SnZrO$_{3}$ in R$\bar{3}$ (temperature: 300) was studied in Boltzmann equation in PET-MAD, on a structure that the potential relaxed and DFT didn't, where its mean lattice contribution to the thermal conductivity at 300 K with all elements monoisotopic (Boltzmann equation, machine-learnt potential) equals 6.83 W/mK, its coherence fraction κ$_{C}$/κ$_{L}$ at 300 K (MLIP, BTE) equals 2.27 %, its MLIP-BTE ratio of four-phonon to total scattering for heat-conducting modes at T = 300 K equals 3.8 % and its phonon mean free path at which the normalized cumulative κ$_{L}$ reaches 0.5 (BTE with an MLFF, T = 300 K) equals 53.5 nm.